DFT-LDA run on CoTiCl6 [No. 148] (remark: doubtful: it includes the strain energy of another functional's geometry) finished: E_f = -1.3 eV atom⁻¹
r2SCAN meta-GGA run on NaPbLaBr6 [P3] finished: bulk modulus = 32 GPa
HSE06+D3 run on GeH2ClI [Pna21], at 2 GPa finished: longest center-to-vertex distance in the I coordination polyhedron = 2.519 Å, relative change in volume ΔV/V_0 = -20.63 %
optB88-vdW run on TlAuSe [P4/nmm] (remark: doubtful: it relaxed to a cell whose proportions differ from the given one's by over 8%) finished: c44 = 1.04 GPa, Hill-averaged Poisson ratio = 0.439
HISS run on Sc2Co4SnGe [No. 129], at the lattice parameters of Sc2Ir4SnGe finished: calculated E_g = 0.0 eV
DFT (PBEsol) run on TaAu [No. 123] finished: average volume per atom = 17 A^3/atom
HSE06 hybrid DFT run on LiMnI4 [No. 10] finished: net spin moment = 0.7 μB per atom
r²SCAN+rVV10 run on C10H7P3 [No. 2] finished: E_f = 0.2 eV atom⁻¹
AM05 run on CaIn2Sb [P4/mmm], at 1.5 GPa finished: electronic DOS in a window of about ±0.2 eV centered on the Fermi energy = 0.435 states/eV per atom, mean Fermi velocity ⟨v_F⟩ = 7.686 10⁵ m/s
HSE06 hybrid DFT run on Rb3Na3Cd6AsP5 [No. 157] finished: calculated E_g = 0.9 eV
DFT (PBEsol) run on CaReF6 [No. 148], uniaxial [0001] strain of -2.4% (remark: doubtful: the cell may not be fully relaxed) finished: cell parameter a = 5.839 Å, mass density = 4.030 g/cc, average Poisson strain = 2.081 %
HSE06 hybrid DFT run on SbScO3 [No. 160] finished: calculated E_g = 4.7 eV
r2SCAN meta-GGA run on La3YIn4 [No. 123], uniaxial [100] strain of +1.5% finished: lattice constant c = 15.71 Å, mass density = 6.704 g/cc, average nearest-neighbour interatomic distance = 3.360 Å, distance from indium to the closest atom in its first coordination shell = 3.255 Å, longest center-to-vertex distance in the In coordination polyhedron = 4.099 Å, average Poisson strain = -0.622 %
r2SCAN meta-GGA run on Co2Pd8Ga [No. 12] (remark: doubtful: it includes the strain energy of another functional's geometry) finished: E_f = -0.2 eV atom⁻¹
DFT (PBEsol) run on Li2BeSiTe4 [No. 40] finished: mass density = 4.310 g/cc, average nearest-neighbour interatomic distance = 2.475 Å, cell parameter a = 8.466 Å, unit cell dimension b = 8.749 Å, lattice constant c = 11.68 Å
HSE06 hybrid DFT run on AuCuZn2 [No. 59], -0.8% biaxial strain parallel to (001) finished: calculated E_g = 0.0 eV